Computed values

| formula | space group | case | method | remark | result |
|---|---|---|---|---|---|
| MgSn4Te5 (11-20) surface | R-3m | t_film = 4.4 Å | hybrid DFT (HSE06) | - | ionization energy 5.33 eV |
| TiVO4 (1 1 0) surface | Pmma | t_film = 5.3 Å | WC | - | magnetic moment per atom 0.15 μB/atom |
| Cu3P2O8 | R3 | - | DFT (r2SCAN) | not the ground state | a-axis lattice constant 7.553 Å; lattice parameter c 9.343 Å |
| Hf2CN4 | P-3m1 | (10-11) surface, 11.3 Å film | vdW-DF-C09 | - | ionization energy 5.57 eV |
| IrPdCuGa | F-43m | neutral Pd vacancy, 32-atom cell | r²SCAN+D3(BJ) | - | density of states within about 0.4 eV of the Fermi energy 0.415 states/eV per atom |
| YSc2N (11-20) surface | R-3m | t_film = 9.7 Å | DFT (PBEsol) | - | work function 3.11 eV |
| Hf2Au3 (1 1 0) surface | I4/mmm | t_film = 4.9 Å | HISS | - | work function 4.38 eV |
| Mg5Y (10-10) surface | R32 | t_film = 6.4 Å | vdW-DF-C09 | - | density of states within about 0.2 eV of the Fermi energy 0.816 states/eV per atom |
| PtSTe | P21/m | - | HSE12+SOC | - | density of states within about 0.2 eV of the Fermi energy 0.149 states/eV per atom |
| TiCrAs | P-62m | - | DFT (PBEsol) | - | volume per atom 13.6 Å3/atom |
| La2BiO2 | I4/mmm | S substituting for O, 1 in 10 | optPBE-vdW | - | energy of substitution 4.19 eV |
| Ba2LaNbO6 | R-3 | neutral Nb on the Ba site, vs. pure elements, 30 atoms/cell | DFT (PBEsol) | - | ΔEf 4.24 eV |